Computed values

r²SCAN predicts that zirconium mononitride (Fm-3m, #225) (pure shear stress on the (110) plane in the [001] direction) has an interatomic distance of the most elongated Zr-N neighbor pair at 17.5% applied shear strain of 2.309 angstrom, an interatomic distance of the most elongated Zr-N neighbor pair at 21% applied shear strain of 2.318 angstrom, an interatomic distance of the most elongated Zr-N neighbor pair at 24.5% applied shear strain of 2.328 angstrom, an interatomic distance of the most elongated Zr-N neighbor pair at 28% applied shear strain of 2.342 angstrom and an interatomic distance of the most elongated Zr-N neighbor pair at 31.5% applied shear strain of 2.359 angstrom.